Relaxed structures from a DFT study of these cases:
- an As vacancy with added F near the interface of pseudomorphic In0.5Ga0.5As on InP(001)
- an As vacancy near the interface of pseudomorphic In0.5Ga0.5As on InP(001)

They can include metastable forms and reference structures, such as a clean host or a free molecule. Learned potentials proposed many of the starting structures, and made any amorphous part.

A periodic cell (As56FGa24In72P40, net moment 1 μB), relaxed in r2SCAN:
193
Lattice="11.8138 0 0 0 11.8138 0 0 0 35.5036" pbc="T T T"
As 4.373 1.571 0.754
As 10.282 1.57 0.758
As 1.533 4.336 0.754
As 7.438 4.338 0.758
As 4.375 7.477 0.758
As 10.276 7.483 0.752
As 1.532 10.245 0.758
As 7.444 10.239 0.752
In 11.812 -0.001 2.201
Ga 2.953 2.954 2.231
Ga 8.86 2.954 2.231
In 5.907 5.908 2.201
In 11.811 5.913 2.184
Ga 2.953 8.861 2.233
Ga 8.86 8.861 2.238
In 5.908 11.809 2.184
As 7.51 1.45 3.663
As 1.604 1.461 3.675
As 4.302 4.447 3.675
As 10.21 4.458 3.663
As 1.595 7.367 3.668
As 7.508 7.368 3.681
As 4.31 10.355 3.668
As 10.212 10.354 3.681
In 5.905 2.938 5.115
In 0 2.97 5.116
In 0 8.856 5.138
In 5.906 8.865 5.138
Ga 2.962 -0.001 5.152
Ga 8.855 -0.001 5.161
Ga 2.943 5.908 5.152
Ga 8.865 5.908 5.161
As 4.319 1.478 6.608
As 10.225 1.499 6.582
As 1.587 4.43 6.608
As 7.495 4.408 6.582
As 4.303 7.383 6.594
As 10.221 7.388 6.613
As 1.603 10.338 6.595
As 7.498 10.334 6.613
In 0.019 0.03 8.049
In 5.885 5.876 8.047
Ga 2.952 2.954 8.078
Ga 8.86 2.954 8.07
In 0 5.91 8.094
Ga 2.953 8.861 8.082
Ga 8.859 8.86 8.116
In 5.906 11.812 8.094
As 1.604 1.484 9.538
As 7.504 1.486 9.544
As 4.301 4.424 9.538
As 10.215 4.422 9.544
As 7.464 7.332 9.492
As 10.253 10.388 9.494
As 1.582 7.404 9.554
As 4.324 10.317 9.554
In 0.001 2.952 11.021
In 5.904 2.957 11.021
Ga 2.954 5.922 11.01
Ga 8.861 5.936 11.01
In 5.989 8.862 11.022
F 8.851 8.86 11.033
In 11.733 8.86 11.022
Ga 2.952 11.8 11.01
Ga 8.857 11.786 11.011
As 4.308 1.469 12.477
As 10.221 1.467 12.477
As 1.598 4.44 12.477
As 7.498 4.441 12.477
As 10.265 7.314 12.531
As 4.334 7.388 12.463
As 1.573 10.334 12.464
As 7.452 10.41 12.533
Ga 2.953 2.955 13.921
Ga 8.86 2.954 13.928
Ga 2.953 8.861 13.914
Ga 8.859 8.862 13.879
In 5.882 0.038 14.018
In 0.023 5.873 14.017
In 5.907 5.912 13.972
In -0.001 11.81 13.972
As 1.6 1.505 15.411
As 7.507 1.529 15.438
As 4.306 4.404 15.411
As 10.213 4.38 15.438
As 1.618 7.41 15.423
As 7.513 7.418 15.406
As 4.288 10.312 15.423
As 10.207 10.304 15.406
Ga 8.862 0 16.847
Ga 8.858 5.908 16.847
Ga 2.942 -0.001 16.858
In 0.001 2.937 16.933
In 5.905 2.972 16.933
Ga 2.964 5.909 16.858
In 0.001 8.864 16.906
In 5.905 8.859 16.907
As 4.363 1.38 18.336
As 10.271 1.367 18.349
As 1.543 4.528 18.336
As 7.45 4.541 18.349
As 4.373 7.287 18.343
As 10.275 7.287 18.33
As 1.533 10.435 18.343
As 7.445 10.435 18.33
In 5.907 0 19.944
In 2.953 2.954 19.901
In 8.86 2.954 19.9
In 0 5.908 19.944
In 2.953 8.861 19.898
In 8.86 8.861 19.892
In 5.909 5.914 19.96
In 11.811 11.808 19.96
P 1.47 1.5 21.4
P 7.376 1.499 21.397
P 4.436 4.408 21.4
P 10.345 4.409 21.397
P 1.47 7.406 21.397
P 7.382 7.412 21.403
P 4.437 10.316 21.397
P 10.339 10.309 21.403
In 2.954 0 22.859
In 8.858 0 22.859
In 0 2.955 22.9
In 5.907 2.953 22.9
In 2.952 5.908 22.859
In 8.862 5.908 22.859
In 0 8.858 22.9
In 5.907 8.864 22.9
P 4.424 7.377 24.35
P 1.482 10.345 24.35
P 4.424 1.469 24.352
P 10.331 1.47 24.35
P 1.482 4.439 24.352
P 7.39 4.439 24.35
P 10.332 7.375 24.354
P 7.389 10.347 24.354
In 0 0 25.828
In 5.906 0.001 25.831
In 2.953 2.954 25.829
In 8.86 2.954 25.828
In 0 5.907 25.831
In 5.907 5.907 25.828
In 2.953 8.861 25.828
In 8.86 8.861 25.829
P 1.475 1.477 27.3
P 7.382 1.478 27.301
P 4.432 4.431 27.3
P 10.338 4.43 27.301
P 1.476 7.384 27.301
P 7.382 7.384 27.301
P 4.431 10.338 27.301
P 10.339 10.338 27.301
In 2.953 0 28.779
In 8.86 0 28.779
In 0 2.954 28.778
In 5.907 2.954 28.778
In 2.953 5.907 28.779
In 8.86 5.907 28.779
In 0 8.861 28.778
In 5.907 8.861 28.778
P 10.331 1.486 30.25
P 7.389 4.422 30.25
P 4.424 7.392 30.25
P 1.483 10.329 30.25
P 4.425 1.485 30.25
P 1.482 4.423 30.25
P 10.332 7.392 30.25
P 7.389 10.33 30.25
In 0 0.001 31.705
In 5.907 0 31.708
In 2.953 2.954 31.748
In 8.86 2.954 31.749
In 0 5.907 31.708
In 5.906 5.907 31.705
In 2.953 8.861 31.749
In 8.86 8.861 31.748
P 1.47 1.453 33.201
P 7.378 1.453 33.203
P 4.436 4.455 33.201
P 10.343 4.454 33.203
P 1.47 7.361 33.203
P 7.377 7.359 33.199
P 4.436 10.361 33.203
P 10.344 10.362 33.199
In 2.952 0 34.709
In 8.862 0 34.708
In 0 2.953 34.654
In 5.907 2.955 34.654
In 2.954 5.907 34.709
In 8.858 5.907 34.708
In 0 8.864 34.654
In 5.907 8.858 34.654

A periodic cell (As56FGa24In72P40, net moment 1 μB), relaxed in r2SCAN:
193
Lattice="11.8138 0 0 0 11.8138 0 0 0 35.5036" pbc="T T T"
As 10.285 1.512 0.739
As 1.536 4.3 0.749
As 4.37 7.438 0.745
As 7.452 10.205 0.744
As 4.373 1.539 0.755
As 7.436 4.295 0.752
As 10.282 7.439 0.758
As 1.529 10.208 0.755
Ga 2.948 2.917 2.229
Ga 8.855 2.881 2.2
In 0 5.862 2.189
In 5.896 5.865 2.184
Ga 2.949 8.816 2.217
Ga 8.861 8.821 2.228
In 0 11.772 2.201
In 5.92 11.776 2.171
As 10.222 4.348 3.628
As 4.322 10.311 3.635
As 1.608 1.418 3.678
As 7.505 1.412 3.675
As 4.302 4.406 3.676
As 1.601 7.323 3.668
As 7.504 7.318 3.658
As 10.212 10.311 3.684
In 5.901 2.906 5.127
In 11.805 2.889 5.142
Ga 8.853 5.79 5.064
In 0.013 8.822 5.133
In 5.894 8.816 5.104
Ga 2.992 11.766 5.121
Ga 2.944 5.862 5.151
Ga 8.856 11.767 5.157
As 10.228 7.228 6.491
As 4.325 1.431 6.614
As 10.198 1.433 6.633
As 1.583 4.38 6.609
As 7.49 4.391 6.589
As 4.313 7.346 6.596
As 1.632 10.317 6.565
As 7.476 10.283 6.6
Ga 8.776 8.626 7.9
Ga 2.956 8.835 8.049
Ga 2.938 2.9 8.074
Ga 8.851 2.947 8.079
In 0.002 5.867 8.088
In 5.883 5.851 8.067
In 0.007 11.769 8.063
In 5.907 11.768 8.107
As 10.534 9.753 9.073
As 4.285 4.399 9.537
As 1.635 7.338 9.538
As 7.465 7.329 9.535
As 1.565 1.458 9.55
As 7.433 1.543 9.552
As 10.209 4.406 9.561
As 4.289 10.312 9.552
F 10.332 0.234 10.222
Ga 2.938 0.005 11.003
In 11.8 2.942 11.049
Ga 2.988 5.904 11.011
Ga 8.846 5.89 11.016
In 5.945 8.896 11.003
In 5.861 2.99 11.054
In 0.043 8.762 11.058
Ga 8.808 0.452 11.255
As 7.587 10.415 12.417
As 4.301 1.46 12.496
As 1.597 4.463 12.481
As 7.458 4.482 12.521
As 4.325 7.425 12.474
As 10.201 7.356 12.504
As 1.536 10.387 12.474
As 10.23 1.718 12.757
Ga 2.949 2.976 13.931
Ga 2.936 8.907 13.91
Ga 8.871 8.904 13.925
In 5.944 0.012 13.955
In 11.795 0.037 14.026
In 0.008 5.919 13.992
In 5.882 5.968 13.999
Ga 8.81 3.131 14.103
As 1.602 1.544 15.437
As 4.296 4.43 15.423
As 1.601 7.452 15.413
As 7.501 7.472 15.422
As 4.309 10.346 15.398
As 10.201 10.333 15.442
As 7.476 1.547 15.453
As 10.218 4.518 15.529
Ga 2.964 0.037 16.848
Ga 2.945 5.939 16.849
Ga 8.842 0.037 16.865
In 5.878 2.989 16.95
In 11.81 2.981 16.95
Ga 8.85 6.01 16.909
In 0.004 8.889 16.93
In 5.889 8.9 16.923
As 7.44 4.572 18.347
As 4.358 7.31 18.34
As 1.55 10.469 18.336
As 7.433 10.469 18.349
As 4.349 1.406 18.363
As 10.262 1.4 18.352
As 1.54 4.567 18.351
As 10.273 7.352 18.386
In -0.001 0.021 19.949
In 2.938 2.984 19.914
In 8.849 2.986 19.901
In 2.947 8.884 19.901
In 8.845 8.911 19.927
In 5.897 0.028 19.96
In 5.894 5.934 19.956
In 11.807 5.933 19.962
P 1.462 1.519 21.407
P 7.373 1.525 21.404
P 4.431 4.43 21.408
P 10.338 4.427 21.405
P 1.468 7.43 21.406
P 7.368 7.43 21.407
P 4.431 10.332 21.405
P 10.344 10.347 21.415
In 2.945 0.015 22.862
In 8.854 0.025 22.867
In 5.899 2.971 22.904
In 11.803 2.968 22.905
In 2.945 5.925 22.865
In 8.851 5.924 22.861
In 5.897 8.876 22.907
In 11.807 8.877 22.905
P 4.42 1.478 24.353
P 10.327 1.482 24.361
P 1.478 4.448 24.354
P 7.385 4.449 24.355
P 4.419 7.386 24.358
P 10.327 7.385 24.354
P 1.479 10.356 24.356
P 7.387 10.357 24.353
In 5.9 0.005 25.83
In 11.807 0.004 25.833
In 2.946 2.958 25.83
In 8.851 2.961 25.834
In 5.899 5.911 25.832
In 11.806 5.911 25.83
In 2.945 8.865 25.832
In 8.853 8.866 25.829
P 1.473 1.476 27.302
P 7.378 1.475 27.303
P 4.428 4.428 27.302
P 10.336 4.429 27.302
P 1.472 7.381 27.302
P 7.379 7.383 27.301
P 4.43 10.336 27.301
P 10.335 10.335 27.303
In 5.9 2.946 28.778
In 11.807 2.946 28.778
In 2.947 5.9 28.779
In 8.854 5.9 28.777
In 5.9 8.854 28.777
In 11.807 8.852 28.778
In 2.948 11.807 28.777
In 8.854 11.807 28.78
P 4.422 1.471 30.249
P 1.479 4.409 30.25
P 7.388 4.409 30.248
P 4.422 7.379 30.25
P 10.329 7.376 30.247
P 1.483 10.315 30.247
P 7.386 10.315 30.25
P 10.329 1.472 30.25
In 2.947 2.933 31.744
In 8.855 2.936 31.747
In 5.902 5.889 31.703
In 11.807 5.887 31.706
In 2.949 8.843 31.747
In 8.854 8.837 31.742
In 5.9 11.795 31.705
In 11.812 11.795 31.702
P 1.47 1.428 33.199
P 7.375 1.428 33.198
P 4.435 4.429 33.194
P 10.341 4.429 33.203
P 1.468 7.336 33.198
P 7.377 7.333 33.2
P 4.435 10.337 33.203
P 10.347 10.328 33.189
In 5.899 2.924 34.647
In 11.809 2.922 34.652
In 2.947 5.875 34.697
In 8.854 5.876 34.709
In 5.904 8.83 34.651
In 11.809 8.829 34.653
In 2.948 11.785 34.709
In 8.861 11.774 34.686

A periodic cell (As56FGa24In72P40, charge -1), relaxed in r2SCAN:
193
Lattice="11.8138 0 0 0 11.8138 0 0 0 35.5036" pbc="T T T"
As 4.375 1.565 0.751
As 10.281 1.564 0.752
As 1.533 4.332 0.752
As 7.439 4.332 0.752
As 4.374 7.471 0.752
As 10.282 7.472 0.75
As 1.532 10.239 0.751
As 7.44 10.239 0.751
Ga 2.953 2.948 2.229
Ga 8.86 2.948 2.229
In 0.002 5.904 2.196
In 5.907 5.902 2.197
Ga 2.951 8.854 2.229
Ga 8.861 8.855 2.228
In 0.002 11.81 2.197
In 5.907 11.809 2.195
As 1.603 1.457 3.673
As 7.508 1.456 3.671
As 4.303 4.441 3.67
As 10.212 4.442 3.667
As 1.603 7.361 3.674
As 7.51 7.363 3.67
As 4.302 10.349 3.667
As 10.213 10.347 3.667
In 5.903 2.948 5.132
In 0.001 2.955 5.129
In -0.001 8.856 5.131
In 5.901 8.854 5.124
Ga 8.862 11.806 5.149
Ga 2.954 5.898 5.159
Ga 8.862 5.901 5.152
Ga 2.954 11.807 5.155
As 4.316 1.47 6.604
As 10.227 1.471 6.59
As 1.586 4.428 6.608
As 7.494 4.429 6.597
As 4.32 7.376 6.6
As 10.229 7.371 6.598
As 1.593 10.329 6.599
As 7.49 10.332 6.588
Ga 8.859 8.855 8.046
In 5.921 0.005 8.084
Ga 2.948 2.945 8.072
Ga 8.855 2.941 8.052
In 0.018 5.923 8.103
In 5.909 5.904 8.088
Ga 2.946 8.841 8.069
In 0 11.807 8.076
As 1.597 1.472 9.543
As 7.517 1.483 9.534
As 4.308 4.417 9.536
As 10.222 4.404 9.508
As 7.511 7.384 9.536
As 4.319 10.322 9.511
As 10.21 10.319 9.493
As 1.583 7.421 9.565
In 5.911 2.944 11.007
In 0 2.957 11.019
Ga 2.948 5.914 10.988
Ga 8.852 5.853 10.982
In 5.887 8.843 11.006
Ga 2.984 11.803 10.996
Ga 8.88 11.788 11.017
In 11.755 8.909 11.089
As 10.233 7.258 12.438
As 7.427 10.376 12.444
As 4.324 1.468 12.469
As 10.217 1.495 12.474
As 1.603 4.439 12.468
As 7.474 4.438 12.474
As 4.331 7.341 12.479
As 1.662 10.348 12.467
F 10.402 10.216 12.588
Ga 9.058 9.037 13.731
Ga 2.952 2.944 13.915
Ga 8.861 2.968 13.905
Ga 2.988 8.86 13.902
In 11.744 11.721 13.915
In 5.887 0.003 13.985
In 0.004 5.871 13.978
In 5.949 5.937 14.008
As 7.6 7.486 15.331
As 1.58 1.473 15.36
As 7.514 1.507 15.409
As 4.312 4.405 15.395
As 10.206 4.389 15.426
As 1.599 7.422 15.393
As 4.316 10.29 15.43
As 10.209 10.324 15.527
Ga 2.943 0.009 16.814
Ga 2.953 5.911 16.82
Ga 8.834 5.937 16.801
Ga 8.844 0.015 16.887
In 0.017 2.927 16.884
In 5.906 2.957 16.898
In 0.011 8.845 16.942
In 5.957 8.823 16.872
As 4.361 1.376 18.319
As 10.276 1.395 18.348
As 1.54 4.528 18.313
As 7.451 4.539 18.317
As 4.372 7.288 18.312
As 10.264 7.265 18.337
As 1.556 10.443 18.336
As 7.427 10.432 18.347
In 5.891 0.001 19.935
In 2.952 2.956 19.869
In 8.858 2.971 19.883
In 0 5.896 19.928
In 5.903 5.905 19.919
In 2.967 8.86 19.875
In 8.863 8.86 19.878
In 0.001 11.811 19.932
P 1.472 1.503 21.387
P 7.374 1.503 21.383
P 4.435 4.406 21.384
P 10.344 4.409 21.399
P 1.474 7.405 21.379
P 7.374 7.405 21.384
P 4.432 10.313 21.399
P 10.344 10.312 21.39
In 2.948 0.002 22.844
In 8.857 0.002 22.836
In 2.953 5.906 22.836
In 8.857 5.911 22.842
In 0 2.95 22.884
In 5.905 2.954 22.879
In 0.003 8.856 22.878
In 5.909 8.858 22.883
P 4.424 1.469 24.341
P 10.329 1.466 24.341
P 1.483 4.438 24.341
P 7.388 4.438 24.341
P 4.423 7.373 24.34
P 10.332 7.376 24.341
P 1.48 10.343 24.342
P 7.391 10.345 24.34
In 2.953 2.953 25.814
In 8.859 2.952 25.813
In -0.001 5.905 25.814
In 5.905 5.905 25.814
In 2.953 8.858 25.813
In 8.861 8.861 25.814
In 5.906 11.812 25.813
In 11.811 11.811 25.816
P 1.474 1.474 27.291
P 7.382 1.475 27.292
P 4.431 4.428 27.293
P 10.338 4.428 27.291
P 1.475 7.381 27.292
P 7.382 7.382 27.29
P 4.432 10.335 27.291
P 10.338 10.335 27.295
In -0.001 2.951 28.766
In 5.907 2.951 28.767
In 2.953 5.905 28.768
In 8.86 5.905 28.767
In 0 8.857 28.768
In 5.907 8.858 28.766
In 2.953 11.811 28.767
In 8.859 11.812 28.769
P 4.424 1.481 30.242
P 10.332 1.482 30.242
P 1.482 4.419 30.242
P 7.39 4.419 30.242
P 4.425 7.389 30.242
P 10.331 7.388 30.243
P 1.483 10.326 30.242
P 7.389 10.326 30.243
In 2.953 2.95 31.741
In 8.86 2.95 31.742
In 0 5.903 31.7
In 5.907 5.903 31.7
In 2.954 8.857 31.741
In 8.86 8.857 31.741
In 0 11.81 31.7
In 5.907 11.81 31.701
P 1.471 1.449 33.196
P 7.378 1.449 33.195
P 4.436 4.45 33.195
P 10.343 4.449 33.196
P 1.471 7.356 33.195
P 7.378 7.356 33.196
P 4.437 10.356 33.195
P 10.343 10.357 33.194
In 0 2.949 34.653
In 5.907 2.949 34.652
In 2.954 5.902 34.705
In 8.86 5.902 34.706
In 0 8.856 34.651
In 5.907 8.855 34.653
In 2.954 11.809 34.705
In 8.861 11.809 34.705

A periodic cell (As56FGa24In72P40, charge +1), relaxed in r2SCAN:
193
Lattice="11.8138 0 0 0 11.8138 0 0 0 35.5036" pbc="T T T"
As 10.299 1.536 0.739
As 1.553 4.312 0.744
As 4.393 7.454 0.742
As 7.468 10.22 0.741
As 4.39 1.554 0.755
As 7.453 4.312 0.753
As 10.298 7.455 0.755
As 1.551 10.221 0.752
Ga 2.968 2.937 2.22
Ga 8.874 2.907 2.199
In 0.019 5.876 2.172
In 5.919 5.886 2.178
Ga 2.981 8.837 2.207
Ga 8.876 8.836 2.218
In 0.021 11.793 2.179
In 5.946 11.798 2.161
As 10.234 4.386 3.635
As 1.633 7.331 3.65
As 4.356 10.331 3.638
As 1.62 1.438 3.67
As 7.528 1.434 3.677
As 4.325 4.425 3.672
As 7.523 7.34 3.666
As 10.227 10.337 3.669
In 0.004 2.918 5.122
In 5.922 2.929 5.12
Ga 8.864 5.822 5.08
Ga 2.974 5.883 5.14
In 0.029 8.829 5.073
In 5.931 8.846 5.116
Ga 3.024 11.802 5.093
Ga 8.879 11.787 5.147
As 10.276 7.26 6.494
As 1.682 10.289 6.514
As 4.347 1.448 6.609
As 10.216 1.458 6.635
As 1.61 4.393 6.591
As 7.509 4.405 6.605
As 4.344 7.364 6.596
As 7.523 10.315 6.623
In 0.166 0.033 7.933
Ga 8.861 8.67 7.897
Ga 2.991 8.845 8.046
Ga 2.971 2.933 8.057
Ga 8.87 2.966 8.097
In 0.024 5.857 8.066
In 5.927 5.897 8.077
In 5.922 11.788 8.108
As 10.628 9.905 9.117
As 4.283 4.455 9.53
As 1.619 7.367 9.512
As 7.514 7.397 9.542
As 4.297 10.331 9.549
As 1.6 1.488 9.556
As 7.398 1.59 9.57
As 10.215 4.442 9.558
F 9.44 11.108 9.964
Ga 2.956 0.011 11.015
In 11.807 2.976 11.02
Ga 2.954 5.914 11.018
Ga 8.849 5.918 11.018
In 5.904 8.881 11.012
In 5.825 3.042 11.07
In 0.095 8.759 11.12
Ga 8.528 0.365 11.351
As 4.289 1.482 12.507
As 1.571 4.467 12.49
As 7.476 4.485 12.509
As 4.313 7.394 12.483
As 10.187 7.388 12.513
As 1.581 10.39 12.504
As 10.232 1.566 12.584
As 7.421 10.374 12.558
Ga 2.926 2.977 13.944
Ga 2.946 8.881 13.939
In 11.794 0.009 14.034
Ga 8.837 3.04 14.003
In 5.886 5.943 14.011
In 11.797 5.926 14.008
Ga 8.85 8.901 13.974
In 5.84 0.035 14.063
As 1.58 1.537 15.438
As 7.487 1.544 15.442
As 4.288 4.418 15.427
As 1.591 7.437 15.424
As 7.488 7.449 15.439
As 10.201 4.451 15.472
As 4.263 10.317 15.462
As 10.197 10.327 15.457
Ga 2.921 0.026 16.883
Ga 8.837 0.034 16.878
Ga 2.94 5.926 16.861
Ga 8.841 5.952 16.888
In 11.81 8.873 16.95
In 5.884 2.983 16.951
In 11.798 2.976 16.957
In 5.889 8.885 16.956
As 4.347 1.395 18.354
As 10.255 1.396 18.359
As 1.534 4.554 18.352
As 7.434 4.558 18.355
As 4.348 7.297 18.352
As 10.261 7.311 18.365
As 1.524 10.457 18.363
As 7.435 10.463 18.357
In 2.94 2.973 19.917
In 8.844 2.976 19.916
In 2.942 8.876 19.916
In 8.847 8.886 19.921
In 5.891 0.021 19.967
In 11.795 0.017 19.972
In 5.891 5.925 19.968
In 11.803 5.923 19.967
P 1.46 1.514 21.408
P 7.367 1.516 21.408
P 4.427 4.419 21.41
P 10.335 4.42 21.408
P 1.462 7.42 21.409
P 7.368 7.422 21.407
P 4.428 10.326 21.408
P 10.333 10.329 21.416
In 2.944 0.011 22.868
In 8.849 0.015 22.872
In 5.898 2.965 22.912
In 11.805 2.965 22.911
In 2.945 5.918 22.87
In 8.852 5.92 22.868
In 5.899 8.872 22.911
In 11.806 8.871 22.913
P 4.42 1.474 24.357
P 10.327 1.476 24.358
P 1.479 4.444 24.357
P 7.386 4.446 24.357
P 4.421 7.382 24.357
P 10.327 7.381 24.357
P 1.479 10.352 24.357
P 7.385 10.352 24.358
In 5.903 0.005 25.834
In 11.81 0.005 25.834
In 2.95 2.958 25.834
In 8.856 2.959 25.834
In 5.903 5.912 25.834
In 11.81 5.911 25.834
In 2.95 8.865 25.833
In 8.857 8.865 25.834
P 1.476 1.476 27.303
P 7.384 1.476 27.303
P 4.433 4.43 27.303
P 10.34 4.429 27.303
P 1.477 7.382 27.302
P 7.383 7.383 27.303
P 4.433 10.336 27.303
P 10.34 10.337 27.304
In 0.001 2.951 28.777
In 5.909 2.951 28.777
In 2.955 5.905 28.778
In 8.862 5.904 28.776
In 0.002 8.857 28.776
In 5.908 8.858 28.777
In 2.956 11.811 28.776
In 8.862 11.811 28.779
P 4.431 1.477 30.248
P 1.488 4.415 30.25
P 7.396 4.414 30.249
P 10.339 7.382 30.247
P 1.491 10.32 30.247
P 10.338 1.477 30.251
P 4.431 7.385 30.25
P 7.396 10.321 30.25
In 2.96 2.943 31.74
In 8.867 2.944 31.743
In 0.006 5.897 31.701
In 5.915 5.898 31.699
In 8.868 8.847 31.738
In 2.961 8.852 31.743
In 0.01 11.804 31.697
In 5.913 11.805 31.7
P 1.483 1.437 33.198
P 7.387 1.439 33.199
P 4.448 4.44 33.194
P 10.354 4.44 33.201
P 1.481 7.346 33.198
P 7.391 7.344 33.198
P 4.448 10.348 33.2
P 10.361 10.34 33.191
In 0.012 2.936 34.641
In 5.915 2.94 34.642
In 0.012 8.843 34.646
In 5.921 8.845 34.64
In 2.965 5.89 34.691
In 8.87 5.889 34.701
In 2.967 11.8 34.7
In 8.877 11.79 34.681

A periodic cell (As56FGa24In72P40, charge -1), relaxed in r2SCAN:
193
Lattice="11.8138 0 0 0 11.8138 0 0 0 35.5036" pbc="T T T"
As 4.365 1.557 0.761
As 10.275 1.554 0.762
As 1.526 4.326 0.767
As 7.431 4.324 0.766
As 4.366 7.463 0.765
As 10.274 7.463 0.761
As 1.526 10.229 0.768
As 7.433 10.232 0.764
Ga 2.947 2.939 2.245
Ga 8.855 2.937 2.24
In 5.897 5.894 2.214
In 11.808 5.9 2.212
Ga 2.947 8.843 2.249
Ga 8.855 8.846 2.241
In 5.894 11.8 2.206
In 11.806 11.801 2.213
As 1.599 1.444 3.683
As 7.497 1.446 3.674
As 4.295 4.432 3.688
As 10.206 4.433 3.675
As 1.593 7.356 3.693
As 7.501 7.358 3.681
As 4.298 10.338 3.685
As 10.208 10.333 3.683
In 5.914 2.949 5.143
In 11.807 2.939 5.136
In 5.902 8.849 5.148
Ga 2.941 5.89 5.176
Ga 8.848 5.887 5.156
In 0.011 8.868 5.164
Ga 2.938 11.788 5.174
Ga 8.852 11.8 5.152
As 4.32 1.462 6.595
As 10.212 1.459 6.577
As 1.583 4.407 6.626
As 7.502 4.42 6.616
As 4.31 7.37 6.619
As 10.224 7.356 6.592
As 7.497 10.319 6.62
As 1.569 10.357 6.648
Ga 2.978 2.934 8.081
Ga 8.873 2.921 8.1
In 5.904 5.889 8.09
In 11.807 5.901 8.101
Ga 8.845 8.796 8.066
Ga 2.942 8.859 8.073
In 5.88 11.787 8.089
In 11.75 0.039 8.171
As 7.428 1.5 9.525
As 10.219 10.209 9.521
As 1.663 1.471 9.551
As 4.309 4.422 9.553
As 10.204 4.447 9.557
As 1.605 7.374 9.551
As 7.475 7.372 9.559
As 4.317 10.293 9.563
F 10.397 1.346 9.674
Ga 9.056 0.173 10.831
In 5.88 2.948 11.044
In 11.742 2.856 10.975
Ga 2.947 5.89 11.02
Ga 8.855 5.911 11.01
In 11.812 8.814 11.038
Ga 2.981 11.805 11.006
In 5.945 8.883 11.069
As 1.562 4.402 12.445
As 7.584 10.415 12.416
As 4.324 1.438 12.514
As 7.494 4.433 12.493
As 4.321 7.368 12.48
As 10.214 7.35 12.511
As 1.579 10.349 12.477
As 10.223 1.479 12.611
Ga 2.938 2.952 13.905
Ga 2.947 8.855 13.911
Ga 8.828 8.88 13.893
Ga 8.838 2.958 13.979
In 0.009 5.87 13.964
In 5.901 5.9 13.977
In 0.004 11.789 14.02
In 5.95 11.766 13.951
As 1.609 1.503 15.429
As 7.482 1.493 15.442
As 4.295 4.389 15.414
As 10.209 4.406 15.442
As 1.594 7.403 15.408
As 7.505 7.414 15.412
As 4.307 10.301 15.406
As 10.198 10.279 15.432
Ga 2.947 5.9 16.835
Ga 8.854 5.914 16.849
Ga 2.961 11.805 16.841
Ga 8.855 11.804 16.847
In 5.885 2.944 16.924
In 11.808 2.94 16.92
In 5.897 8.849 16.907
In 11.807 8.839 16.916
As 10.266 1.364 18.345
As 1.538 4.524 18.338
As 7.44 4.524 18.336
As 4.357 7.273 18.337
As 1.54 10.426 18.331
As 7.439 10.425 18.339
As 4.354 1.365 18.353
As 10.265 7.276 18.353
In 2.942 2.946 19.896
In 8.852 2.947 19.889
In 5.9 5.898 19.94
In 11.809 5.894 19.945
In 2.947 8.851 19.889
In 8.851 8.855 19.896
In 5.904 11.802 19.945
In 11.812 11.8 19.939
P 1.461 1.489 21.402
P 7.372 1.492 21.401
P 4.43 4.398 21.401
P 10.336 4.395 21.401
P 1.465 7.398 21.4
P 7.369 7.397 21.401
P 4.429 10.303 21.4
P 10.339 10.306 21.401
In 5.9 2.944 22.896
In 11.805 2.942 22.898
In 2.947 5.898 22.855
In 8.853 5.897 22.854
In 5.899 8.85 22.897
In 11.807 8.85 22.896
In 2.947 11.803 22.854
In 8.855 11.806 22.855
P 4.418 1.459 24.353
P 10.324 1.458 24.357
P 1.476 4.428 24.352
P 7.383 4.428 24.353
P 4.417 7.365 24.355
P 10.324 7.365 24.353
P 1.476 10.335 24.353
P 7.383 10.336 24.352
In 2.946 2.943 25.828
In 8.852 2.944 25.83
In 5.9 5.896 25.83
In 11.807 5.896 25.828
In 2.946 8.85 25.829
In 8.853 8.85 25.828
In 5.9 11.803 25.828
In 11.807 11.803 25.83
P 1.469 1.466 27.304
P 7.374 1.466 27.305
P 4.424 4.419 27.304
P 10.332 4.42 27.304
P 1.468 7.373 27.304
P 7.375 7.373 27.304
P 4.425 10.327 27.304
P 10.331 10.326 27.305
In 5.899 2.942 28.782
In 11.807 2.943 28.782
In 2.946 5.896 28.783
In 8.853 5.896 28.783
In 5.9 8.85 28.782
In 11.806 8.849 28.782
In 2.946 11.803 28.783
In 8.853 11.803 28.783
P 4.417 1.473 30.255
P 10.324 1.473 30.254
P 1.475 4.41 30.255
P 7.382 4.411 30.255
P 4.418 7.38 30.255
P 10.324 7.38 30.255
P 1.476 10.318 30.255
P 7.382 10.317 30.256
In 5.899 5.895 31.715
In 11.806 5.895 31.716
In 5.899 11.802 31.716
In 11.806 11.802 31.714
In 2.946 2.941 31.757
In 8.853 2.942 31.756
In 2.946 8.848 31.756
In 8.853 8.848 31.757
P 1.463 1.441 33.208
P 7.371 1.441 33.207
P 4.429 4.441 33.208
P 10.336 4.441 33.209
P 1.464 7.348 33.208
P 7.37 7.347 33.208
P 4.429 10.348 33.209
P 10.337 10.348 33.207
In 5.9 2.941 34.667
In 11.808 2.942 34.668
In 2.946 5.893 34.72
In 8.852 5.893 34.72
In 5.9 8.847 34.668
In 11.808 8.849 34.667
In 2.943 11.799 34.72
In 8.853 11.8 34.718
